Simulation summary

We ran HSE on Br4 Cl2 Cs5 Rb1 (C2/m, #12) and found that its formation energy is -2.0 eV per atom.
When Ag2 Rh3 Sb1 (P3̄m1, #164) (ε_biax = +2.4% in the (0001) plane) is calculated with r²SCAN, the volume is 16 Å³ per atom.